DFT results

[rVV10] PtSnZrS6 in Cm, ultrathin sheet, 2 layers: energy of cleavage = 0.41 J/m²